According to DFT (PBE), AgCu2Al3 (P4/mmm) (on the lattice of CoCu2Al3) has a density of electronic states g(E) within roughly 0.2 eV on either side of the Fermi level of 0.278 states/eV per atom.
According to DFT (PBE), ZrW2 (Fd-3m) (-3.6% biaxial strain in the (001) plane, other dimensions held) has a density of electronic states g(E) within roughly 0.2 eV on either side of the Fermi level of 0.451 states/eV per atom, a strain-induced change in total energy of 78.02 meV per atom and a ⟨σ$_∥$⟩ (tension positive) of -20.11 GPa.
At the revPBE level, CuO (P4$_2$/mmc) (+1.5% biaxial strain in the (001) plane, other dimensions held) shows a density of electronic states g(E) within roughly 0.2 eV on either side of the Fermi level of 0.570 states/eV per atom, a mean Fermi speed of 2.902 10⁵ m/s, a strain-induced change in total energy of 3.626 meV per atom and a ⟨σ$_∥$⟩ (tension positive) of 3.572 GPa.
At the DFT (PBEsol) level, ordered Ta$_{0.4}$Nb$_{0.6}$C (Immm) (+0.75% uniaxial strain along [100]) shows a density of electronic states g(E) within roughly 0.2 eV on either side of the Fermi level of 0.340 states/eV per atom, a strain-induced change in total energy of 0.972 meV per atom and a uniaxial stress (tension positive) of 3.917 GPa.
At the PBE+D3 level, CaAg (Cmcm) (+1% biaxial strain in the (001) plane) shows a density of electronic states g(E) within roughly 0.2 eV on either side of the Fermi level of 0.588 states/eV per atom and a mean Fermi speed of 5.542 10⁵ m/s.
At the DFT (PBE) level, ordered Zr$_{0.5}$Ti$_{0.5}$N (R$\bar{3}$m) shows a density of electronic states g(E) within roughly 0.2 eV on either side of the Fermi level of 0.404 states/eV per atom and a mean Fermi speed of 6.565 10⁵ m/s.
According to DFT (PBE), CoCuAl2 (P4/mmm) has a density of electronic states g(E) within roughly 0.2 eV on either side of the Fermi level of 0.366 states/eV per atom, a mean Fermi speed of 5.788 10⁵ m/s, a spin polarisation near the Fermi level of 2.31 % and a largest on-site spin moment of 0.521 μ_B.
At the DFT (PBEsol) level, V$_2$C (P$\bar{3}$m1) shows a density of electronic states g(E) within roughly 0.2 eV on either side of the Fermi level of 0.539 states/eV per atom, a mean Fermi speed of 2.160 10⁵ m/s, a G$_H$ of 93.66 GPa, a Hill-averaged Young's modulus of 248.2 GPa, a single-crystal elastic constant C11 of 467.1 GPa and a single-crystal elastic constant C12 of 139.4 GPa.
According to LDA (VWN), SrAl$_4$ (I4/mmm) (+3% biaxial strain in the (110) plane) has a density of electronic states g(E) within roughly 0.2 eV on either side of the Fermi level of 0.302 states/eV per atom.
According to DFT (PBEsol), Ni$_6$MgAlC$_2$ (P4/mmm) (+3% biaxial strain in the (001) plane) has a density of electronic states g(E) within roughly 0.2 eV on either side of the Fermi level of 0.569 states/eV per atom.
At the DFT (PBEsol) level, IrCuAl$_3$ (P3m1) (-3.6% biaxial strain in the (10-10) plane) shows a density of electronic states g(E) within roughly 0.2 eV on either side of the Fermi level of 0.210 states/eV per atom.
According to DFT (PBE), L12 ScIr$_3$ has a density of electronic states g(E) within roughly 0.2 eV on either side of the Fermi level of 1.059 states/eV per atom, a mean Fermi speed of 3.875 10⁵ m/s, a G$_H$ of 114.2 GPa, a Hill-averaged Young's modulus of 296.7 GPa, a single-crystal elastic constant C11 of 333.1 GPa and a single-crystal elastic constant C12 of 202.5 GPa.